Relaxed structures from a DFT study of the reaction HCOOH* → HCO* + OH* on Ir(111) precovered with 2.9 PF3 per nm²

They can include metastable forms and reference structures, such as a clean host or a free molecule. Learned potentials proposed many of the starting structures, and made any amorphous part.

A slab (F9Ir96P3), relaxed in rev-vdW-DF2 with the first 64 atoms held:
108
Lattice="10.9144 0 0 -5.4572 9.4522 0 0 0 27.5" pbc="T T F"
Ir 1.364 0.788 6
Ir 4.093 0.788 6
Ir 6.822 0.788 6
Ir 9.55 0.788 6
Ir 0 3.151 6
Ir 2.729 3.151 6
Ir 5.457 3.151 6
Ir 8.186 3.151 6
Ir -1.364 5.514 6
Ir 1.364 5.514 6
Ir 4.093 5.514 6
Ir 6.822 5.514 6
Ir -2.729 7.877 6
Ir 0 7.877 6
Ir 2.729 7.877 6
Ir 5.457 7.877 6
Ir 0 0 8.228
Ir 2.729 0 8.228
Ir 5.457 0 8.228
Ir 8.186 0 8.228
Ir -1.364 2.363 8.228
Ir 1.364 2.363 8.228
Ir 4.093 2.363 8.228
Ir 6.822 2.363 8.228
Ir -2.729 4.726 8.228
Ir 0 4.726 8.228
Ir 2.729 4.726 8.228
Ir 5.457 4.726 8.228
Ir -4.093 7.089 8.228
Ir -1.364 7.089 8.228
Ir 1.364 7.089 8.228
Ir 4.093 7.089 8.228
Ir 0 1.575 10.456
Ir 2.729 1.575 10.456
Ir 5.457 1.575 10.456
Ir 8.186 1.575 10.456
Ir -1.364 3.938 10.456
Ir 1.364 3.938 10.456
Ir 4.093 3.938 10.456
Ir 6.822 3.938 10.456
Ir -2.729 6.301 10.456
Ir 0 6.301 10.456
Ir 2.729 6.301 10.456
Ir 5.457 6.301 10.456
Ir -4.093 8.665 10.456
Ir -1.364 8.665 10.456
Ir 1.364 8.665 10.456
Ir 4.093 8.665 10.456
Ir 1.364 0.788 12.684
Ir 4.093 0.788 12.684
Ir 6.822 0.788 12.684
Ir 9.55 0.788 12.684
Ir 0 3.151 12.684
Ir 2.729 3.151 12.684
Ir 5.457 3.151 12.684
Ir 8.186 3.151 12.684
Ir -1.364 5.514 12.684
Ir 1.364 5.514 12.684
Ir 4.093 5.514 12.684
Ir 6.822 5.514 12.684
Ir -2.729 7.877 12.684
Ir 0 7.877 12.684
Ir 2.729 7.877 12.684
Ir 5.457 7.877 12.684
Ir 9.554 2.349 14.896
Ir 1.378 2.356 14.888
Ir 4.097 2.368 14.916
Ir 6.819 2.356 14.887
Ir 0.013 4.73 14.897
Ir 2.743 4.722 14.913
Ir 5.45 4.72 14.912
Ir 8.181 4.729 14.899
Ir -4.09 7.098 14.913
Ir -1.359 7.095 14.887
Ir 1.373 7.101 14.914
Ir 4.099 7.086 14.887
Ir -5.446 9.44 14.912
Ir -2.73 9.446 14.916
Ir 0.009 9.447 14.916
Ir 2.723 9.44 14.914
Ir 0.002 1.591 17.068
Ir 2.725 1.574 17.068
Ir 5.478 1.574 17.068
Ir 8.2 1.591 17.074
Ir -1.348 3.929 17.075
Ir 1.354 3.929 17.073
Ir 6.862 3.93 17.069
Ir -2.702 6.273 17.073
Ir -0.006 6.28 17.069
Ir 2.746 6.297 17.069
Ir 5.46 6.297 17.071
Ir -1.347 8.647 17.068
Ir 4.112 8.651 17.069
Ir 4.106 3.93 17.303
Ir -4.078 8.655 17.304
Ir 1.38 8.657 17.303
P 4.107 3.927 19.458
P -4.071 8.653 19.459
P 1.381 8.66 19.458
F 0.717 0.392 20.232
F 6.106 0.367 20.226
F 3.454 2.72 20.223
F 5.476 3.964 20.226
F 3.388 5.094 20.228
F 0.747 7.447 20.228
F 6.149 7.47 20.226
F -2.696 8.637 20.222
F 2.752 8.718 20.223
